Simulation summary

Sm2MnRhO6 (P-1, #2) (ion: Cu, by: interstitial, directions: 1) was studied in HSE06 (on a learned potential's structures, which DFT didn't relax again where its forces were small, with any size correction from that potential's own relaxations, and in HSE06's lattice), where its HSE06 migration barrier of interstitial Cu along the lowest-energy path equals 1.032 eV.
Within HSE06 (on a learned potential's structures, which DFT didn't relax again where its forces were small, with any size correction from that potential's own relaxations, and in HSE06's lattice), Ca2BiVO6 (Cmc21) (ion: Cu, by: interstitial, directions: 1) is found to have a HSE06 migration barrier of interstitial Cu along the lowest-energy path of 0.359 eV.
Within HSE06 (on a learned potential's structures, which DFT didn't relax again where its forces were small, with any size correction from that potential's own relaxations, and in HSE06's lattice), RbCr3O8 (C2/m, #12) is found to have a HSE06 migration barrier of interstitial Cu along the lowest-energy path of 0.428 eV.
Within HSE06 (on a learned potential's structures, which DFT didn't relax again where its forces were small, with any size correction from that potential's own relaxations, and in HSE06's lattice), Ba2YCoO5 (P21/c) (remark: here with no correction for the supercell's size) is found to have a HSE06 migration barrier of interstitial Cu along the lowest-energy path of 1.163 eV.